First-principles data

According to r2SCAN+U, Ni₃O₉PdPt₂ (space group P3c1, No. 158) has a largest site-resolved magnetic moment of 1.65 μB, a saturation magnetization of 0.00 T and a lowest energy among non-FM spin configurations, referenced to FM of -23 meV per magnetic atom.
According to AMSET (r2SCAN's bands fitted to HSE06's, with spin-orbit coupling), B₂O₃ (space group Cmcm, No. 63) has an AMSET-predicted Seebeck coefficient α at 300 K for 10¹⁹ cm⁻³ electron doping of -367 μV/K, an inverse electron lifetime due to polar phonons in the impurity-free crystal at 300 K of 16.2 per ps and an electrical conductivity σ calculated with AMSET for 10¹⁹ cm⁻³ electron doping at 300 K of 26 S/cm.